First-principles data

DFT (r2SCAN) run on BaLaNO3Si (Pnma) finished: calculated band gap = 3.41 eV
r2SCAN+U run on MgMnMo2O8 (C2/m) finished: volume = 13.6 Å³/atom